Simulation summary

According to DFT-r2SCAN, Ti3Ta2B6 [Cmmm] has a calculated VBM–CBM gap of 0.00 eV.
At the DFT-HSE06 level, CaWF6 [R-3m] shows a calculated VBM–CBM gap of 1.90 eV.
According to TASK, CdZn2Se3 [Cmc21] has a calculated VBM–CBM gap of 2.57 eV.
At the DFT-r2SCAN level, Na2ZrTe3 [C2/m] shows a calculated VBM–CBM gap of 1.01 eV.